At the r2SCAN+rVV10 level, the (0001) facet of tungsten molybdenum sulfide (WMoS4) (No. 164) (S termination above Mo, S, S and W) shows a cleavage energy per unit area of 24.7 meV/Å^2 and an average surface stress (f_xx + f_yy)/2 (positive in tension) of 0.0 N/m.
At the r2SCAN+rVV10 level, CuC5N2H5I(011) surface (No. 2) (H termination above H and H) shows a cleavage energy per unit area of 15.0 meV/Å^2 and an average surface stress (f_xx + f_yy)/2 (positive in tension) of 0.1 N/m.
At the r2SCAN+rVV10 level, the (20-1) facet of manganese niobium selenide (Mn2NbSe6) (No. 12) (2 Se termination above Se) shows a cleavage energy per unit area of 23.5 meV/Å^2 and an average surface stress (f_xx + f_yy)/2 (positive in tension) of 0.2 N/m.
At the r2SCAN+rVV10 level, zinc hexathiohypodiphosphate(001) surface (No. 12) (3 S termination above P) shows a cleavage energy per unit area of 18.0 meV/Å^2 and an average surface stress (f_xx + f_yy)/2 (positive in tension) of 0.0 N/m.
At the r2SCAN+rVV10 level, Ag2Bi2Al2S3Cl8(0001) surface (No. 190) (Cl termination above Al) shows a cleavage energy per unit area of 18.0 meV/Å^2 and an average surface stress (f_xx + f_yy)/2 (positive in tension) of 0.0 N/m.
According to r2SCAN+rVV10, the (0001) facet of bismuth selenide (Bi2Se) (No. 164) (Bi termination above Bi and Se) has a cleavage energy per unit area of 32.1 meV/Å^2 and an average surface stress (f_xx + f_yy)/2 (positive in tension) of 0.8 N/m.
According to r2SCAN+rVV10, the (010) surface of Pd2Se3 (Cmcm) (ending in 2 Se over Se) has a cleavage energy per unit area of 21.1 meV/Å^2 and an average surface stress (f_xx + f_yy)/2 (positive in tension) of 0.1 N/m.
According to r2SCAN+rVV10, AgSbO(SeO3)2(100) surface (No. 63) (Se termination above O) has a cleavage energy per unit area of 39.8 meV/Å^2 and an average surface stress (f_xx + f_yy)/2 (positive in tension) of 0.3 N/m.
At the r2SCAN+U+rVV10 level, the (100) facet of MoO(HSO4)(SO4) (No. 14) (O termination above O and S) shows a cleavage energy per unit area of 20.9 meV/Å^2 and an average surface stress (f_xx + f_yy)/2 (positive in tension) of 0.4 N/m.
At the r2SCAN+rVV10 level, tungsten sulfide selenide(0001) surface (No. 164) (Se termination above W) shows a cleavage energy per unit area of 25.2 meV/Å^2 and an average surface stress (f_xx + f_yy)/2 (positive in tension) of 0.0 N/m.
According to r2SCAN+rVV10, indium monobismuthide(001) surface (No. 129) (Bi termination above 2 In) has a cleavage energy per unit area of 40.3 meV/Å^2 and an average surface stress (f_xx + f_yy)/2 (positive in tension) of 0.8 N/m.
At the r2SCAN+rVV10 level, the (011) surface of AuP10 (P-1) (ending in P over 3 P) shows a cleavage energy per unit area of 20.0 meV/Å^2 and an average surface stress (f_xx + f_yy)/2 (positive in tension) of 0.1 N/m.